Simulation summary

OsY2La2Br4 in C2/c (temperature: 300) was studied in r2SCAN, where its four-phonon contribution to the total scattering rate of heat-carrying phonons at 300 K (BTE, r2SCAN) equals 8 % and its phonon MFP at 50% of cumulative κL at 300 K from the Boltzmann transport equation with r2SCAN equals 13.4 nm.

ScZnGe in Pnma was studied in PBE, where its total magnetic moment per atom equals 0.00 Bohr magnetons per atom.

Within r2SCAN+rVV10, In3SeS2 in Cm is found to have a density ρ of 4.92 g/cm^3, an energy above the convex hull of competing phases of 11 meV atom⁻¹ and a cohesive energy (E_coh) of 3.48 eV/atom.

Within r2SCAN, CuTlGe2P4 in I-4 is found to have a density ρ of 5.33 g/cm^3, an energy above the convex hull of competing phases of 50 meV atom⁻¹ and a cohesive energy (E_coh) of 3.48 eV/atom.

BiSeI in Pmmn was studied in r2SCAN+rVV10 with independent particles and r2SCAN+rVV10's gap, where absorption reaches 1 per μm, where its E(α = 1 μm⁻¹) equals 1.07 eV.

InNa5O4 in Pmmn was studied in r2SCAN, where its pressure dependence of the mean index of refraction d⟨n⟩/dP equals -1.45 10⁻³ per GPa, its maximum stress-optic constant C equals 5.59 per TPa, its maximum acousto-optic figure of merit M2 for longitudinal waves equals 0.90 10⁻¹⁵ s³/kg and its largest Brillouin scattering figure of merit n⁷p²/ρv equals 12.2 10⁻⁹ m² s/kg.

ScTeBr in P21/m was studied in r2SCAN+D4, where its CBM effective mass equals 0.89 m0.

SrPd2Ga2 in I4/mmm was studied in r2SCAN, from the optical spectrum, where its conduction-electron plasma energy equals 5.75 eV.

Cs2Nb3TcO12 in Pmn21 was studied in r2SCAN, where its calculated band-gap energy equals 2.29 eV.

HgRb2F4 in I4/mmm was studied in r2SCAN+rVV10, where its cell volume per atom equals 20.2 Å³ per atom.

Zr3TcH8 in Pm-3m was studied in linear response in PBEsol, where its electron-phonon coupling strength equals 0.40.

RhLu2 in I4/mmm was studied in r2SCAN, where its solar-weighted absorptance of a planar surface equals 43 %, its plasmonic quality factor −ε1/ε2 at 633 nm equals 0.44, its 633 nm reflectivity equals 58 % and its luminous transmittance in daylight (10 nm film) equals 46 %.

Within r2SCAN, InThLi2 in Fm-3m is found to have a cell volume per atom of 21.2 Å³ per atom.

VGeSb in P4/nmm was studied in r2SCAN, where its cell volume per atom equals 17.3 Å³ per atom.

Within rev-vdW-DF2, MgNa2GeS4 in I-4 is found to have a calculated band-gap energy of 2.69 eV.

Within r2SCAN, Ga3ZnTm2 in P3m1 is found to have a density ρ of 8.86 g/cm^3, an energy above the convex hull of competing phases of 21 meV atom⁻¹ and a DOS at EF of 0.46 per eV per atom.

Within DD-r2SCANH with spin-orbit coupling, Zr2Te4O11Cl2 in P-1 is found to have an offset of the lowest direct gap above the band gap computed with DD-r²SCANH of 0.11 eV.

Au3Na4 in I-43d was studied in r2SCAN+rVV10, where its total magnetic moment per atom equals 0.00 Bohr magnetons per atom.

Within HSE06, thortveitite-type Sc2Ge2O7 in C2/m is found to have a calculated direct gap Eg^dir of 6.36 eV.

Within r2SCAN, ordered Hg0.25Zn0.75 in Cmcm is found to have a density ρ of 9.42 g/cm^3, a cohesive energy (E_coh) of 1.12 eV/atom and a DOS at EF of 0.196 per eV per atom.

B2 RuZr in Pm-3m was studied in r2SCAN, where its total magnetic moment per atom equals 0.00 Bohr magnetons per atom.

Within HSE06, YNaBr4 in P2/c is found to have a calculated band-gap energy of 5.08 eV.

TcTiSi4 in P4/mmm was studied in r2SCAN, where its cell volume per atom equals 13.2 Å³ per atom.

Within r2SCAN with independent particles and HSE06's gap, where absorption reaches 1 per μm, ordered Hf0.5Zr0.5OSe in R3 (remark: by direct transitions alone, 0.49 eV above the indirect gap) is found to have an E(α = 1 μm⁻¹) of 3.58 eV.

Cs2PbSF2 in Pmn21 was studied in r2SCAN, where its density ρ equals 5.47 g/cm^3 and its cohesive energy (E_coh) equals 3.59 eV/atom.

HfCs4SiP4 in C2 was studied in DD-r2SCANH with spin-orbit coupling, where its offset of the lowest direct gap above the band gap computed with DD-r²SCANH equals 0.00 eV.

Within r2SCAN+rVV10, Li2ThCl6 in P-31m is found to have a density ρ of 3.57 g/cm^3, an energy above the convex hull of competing phases of 37 meV atom⁻¹ and a cohesive energy (E_coh) of 4.29 eV/atom.

Within r2SCAN+rVV10, Ni2SrLiN2 in Amm2 is found to have an E_form of -0.38 eV/atom.

FrB3O5 in P212121 was studied in DD-r2SCANH with spin-orbit coupling, where its calculated band-gap energy equals 9.06 eV.

Within r2SCAN, YSn3As4 in R-3m is found to have a total magnetic moment per atom of 0.00 Bohr magnetons per atom.

Within r2SCAN+rVV10, TaHg4Cl6 in Ama2 is found to have an intermediate-to-maximum principal plasma frequency ratio of 0.64.

NiLa2H6 in Fm-3m was studied in r2SCAN, where its cell volume per atom equals 11.0 Å³ per atom.